DFT results

PtPd6Au2 (space group C2/m), (100) surface, 8.3 Å film | r2SCAN+SOC | mean density of states in a window of roughly ±0.2 eV centred on E_F 1.503 states/eV per atom
orthorhombic Hf2Co2Zn intermetallic (space group Immm), (010) slab, thickness t = 10.3 Å | HSE06 | mean density of states in a window of roughly ±0.2 eV centred on E_F 0.436 states/eV per atom
tetragonal barium tantalum oxide (Ba2TaO4) (space group I4/mmm) | HISS | mean density of states in a window of roughly ±0.2 eV centred on E_F 0.244 states/eV per atom
Rh8Sn (space group I4/mmm), (100) surface, 8.1 Å film | r2SCAN | mean density of states in a window of roughly ±0.2 eV centred on E_F 1.660 states/eV per atom
monoclinic Ca2O2Cl3 (space group C2/m), (010) slab, thickness t = 4.0 Å | HSE06 | mean density of states in a window of roughly ±0.2 eV centred on E_F 0.755 states/eV per atom
palladium zinc boride (Pd6Zn2B), (111) surface slab, about 9 Å thick, orientation given in the ordered crystal's axes, with nickel in place of the outermost palladium | r2SCAN (remark: doubtful) | mean density of states in a window of roughly ±0.2 eV centred on E_F 0.676 states/eV per atom
orthorhombic Ti5Nb intermetallic (space group Amm2), (010) slab, thickness t = 8.2 Å | r2SCAN | mean density of states in a window of roughly ±0.2 eV centred on E_F 1.349 states/eV per atom
W3Al8 intermetallic, (100) surface slab, ~13 Å slab cut parallel to {320} of the tetragonal parent structure, with Cu occupying the outermost Al sites | HSE06 | mean density of states in a window of roughly ±0.2 eV centred on E_F 0.142 states/eV per atom